DFT results

Task: estimate the RPBE ΔSCF on r2SCAN+rVV10 geometries result for a C atom (in C6H5CoO; bonded to H, 2 C and Co; one of 5 alike) of the adsorbed product of the step CoCp(CO)2 → Co(C5H5)(CO)* + CO* on bare Ni(111) surface (areal coverage of 1.20 per square nanometer) (remark: its lab check passed, but had no case like this; the product may have lower forms).
Answer: binding energy of the C 1s photoemission line (zero at the Fermi level, calibrated using one measured line) 284.04 eV

Task: estimate the RPBE ΔSCF on r2SCAN+rVV10 geometries result for a C atom (in C5HF6O2; bonded to 3 F and C; one of 2 alike) of reacted hexafluoroacetylacetone (enol) (split into C5HF6O2 (on Ta) and H (on Ta)) on bare θ-TaN(0001), ending in Ta (areal coverage of 1.12 per square nanometer) (remark: its lab check passed, but had no case like this; the surface is metastable, as it has a lower form; other products may be lower).
Answer: binding energy of the C 1s photoemission line (zero at the Fermi level, calibrated using one measured line) 291.24 eV

Q: What does HSE06 ΔSCF on r2SCAN+rVV10 geometries give for a C atom (bonded to 3 H and Si; one of 3 alike) of intact adsorbed SiHMe3 on F-terminated m-HfO₂(1̄11) (18.3 F nm⁻²) (areal coverage of 0.76 per square nanometer) (remark: its lab check passed, but had no case like this; the surface is metastable, as it has a lower form; a bond of the surface opens)?
A: The C 1s binding energy (referenced to the vacuum level of the adsorbate-free surface, calibrated to one measured line) is 289.85 eV.

Task: estimate the PBEsol ΔSCF on r2SCAN+rVV10 geometries result for a C atom (bonded to H, 2 C and Hf; C-C 1.43 to 1.46 Å, C-Hf 2.38 Å) of intact adsorbed Hf(MeCp)2Me(OMe) on bare Ru(0001) surface (areal coverage of 0.63 per square nanometer) (remark: its lab check passed, but had no case like this; partly dissociated, with a bond stretched by over 18%; at best metastable, as a reacted form is lower).
Answer: binding energy of the C 1s photoemission line (zero at the Fermi level, calibrated using one measured line) 284.03 eV

Q: What does r2SCAN ΔSCF on r2SCAN+rVV10 geometries give for a C atom (in a molecule with no bond to the surface; bonded to 3 H and C) of intact adsorbed RuCpEt(CO)2 on (101) surface of α-cristobalite SiO₂ with a single-silanol density of 4.9 nm⁻² (areal coverage of 0.61 per square nanometer) (remark: its lab check passed, but had no case like this)?
A: The C 1s binding energy (referenced to the vacuum level of the adsorbate-free surface, calibrated to one measured line) is 290.35 eV.

Q: What does r2SCAN ΔSCF on r2SCAN+rVV10 geometries give for a C atom (in C3H10NSi; bonded to 3 H and Si; one of 3 alike) of the adsorbed product of the step SiMe3(NHSiMe3) → SiMe3* + NHSiMe3* on pristine TiN (100) facet (areal coverage of 0.86 per square nanometer) (remark: its lab check passed, but had no case like this; the program warned about the relaxation's electronic state; the product may have lower forms; the hole is probably overscreened in this small cell; a charge-transfer final state, so the main line may lie higher)?
A: The binding energy of the C 1s photoemission line (zero at the Fermi level, calibrated using one measured line) is 285.57 eV.

Task: estimate the PBEsol ΔSCF on r2SCAN+rVV10 geometries result for a C atom (bonded to 3 H and C) of intact adsorbed EtSH on adsorbate-free In₂O₃(111) in the bixbyite structure (areal coverage of 0.56 per square nanometer) (remark: its lab check passed, but had no case like this; at best metastable, as a reacted form is lower).
Answer: C 1s binding energy (referenced to the vacuum level of the adsorbate-free surface, calibrated to one measured line) 290.54 eV

Task: estimate the PBEsol ΔSCF on r2SCAN+rVV10 geometries result for a C atom (bonded to 3 H and Si; one of 3 alike) of intact adsorbed SiMe3(OH) on bare Ir(111) surface (areal coverage of 0.98 per square nanometer) (remark: its lab check passed, but had no case like this).
Answer: binding energy of the C 1s photoemission line (zero at the Fermi level, calibrated using one measured line) 283.72 eV

Task: estimate the RPBE ΔSCF on r2SCAN+rVV10 geometries result for a C atom (in a molecule with no bond to the surface; bonded to 3 H and C; one of 3 alike) of intact adsorbed NEt3 on bare Cu(111) surface (areal coverage of 1.14 per square nanometer) (remark: its lab check passed, but had no case like this; the hole is probably overscreened in this small cell; a charge-transfer final state, so the main line may lie higher).
Answer: binding energy of the C 1s photoemission line (zero at the Fermi level, calibrated using one measured line) 284.98 eV

Task: estimate the PBEsol ΔSCF on r2SCAN+rVV10 geometries result for a C atom (in C2H6Ga; bonded to 3 H and Ga; one of 2 alike) of reacted GaMe3 (split into C2H6Ga (on O) and CH3O (with O from the slab, with no bond to the surface)) on pristine Cu₂O (111) facet (areal coverage of 0.81 per square nanometer) (remark: its lab check passed, but had no case like this; another termination may be more stable; the surface is metastable, as it has a lower form; includes a rearrangement of the slab; other products may be lower).
Answer: C 1s binding energy (referenced to the vacuum level of the adsorbate-free surface, calibrated to one measured line) 288.77 eV

Task: estimate the RPBE ΔSCF on r2SCAN+rVV10 geometries result for a C atom (bonded to 3 H and N; one of 4 alike) of intact adsorbed Zr(NEtMe)4 on bare Mo(110) (coverage 0.65 per nm²) (remark: its lab check passed, but had no case like this).
Answer: binding energy of the C 1s photoemission line (zero at the Fermi level, calibrated using one measured line) 285.51 eV

Task: estimate the HSE06 ΔSCF on r2SCAN+rVV10 geometries result for a C atom (bonded to 3 H and C; one of 3 alike) of intact adsorbed GaEt3 on F/a-Al₂O₃ at 7.2 F atoms nm⁻² (areal coverage of 0.90 per square nanometer) (remark: its lab check passed, but had no case like this; one small patch, and a learned potential made the glass; the surface is metastable, as it has a lower form; a bond of the surface opens).
Answer: C 1s binding energy (referenced to the vacuum level of the adsorbate-free surface, calibrated to one measured line) 290.80 eV